The reaction Al-N + H2 → Al-H + H-N of one molecule with one Al-N bond in Al3O3N in the amorphous state (at one 1.89 Å bond picked as typical, with the attacked Al bonded to 1 O and 3 N, and the leaving N to 4 Al at angles of 82°, 88° and 114° to the bond, at the transition state) was studied in r2SCAN+rVV10 (remark: a learned potential made the glass; other bonds change too; the attacked bond doesn't fully break), where its Bader charge on the attacked Al atom equals 2.42 e, its Bader charge on the leaving N atom equals -2.17 e, its QTAIM charge of the molecule's attacking H atom equals -0.64 e and its Bader charge on the transferred H atom equals 0.36 e.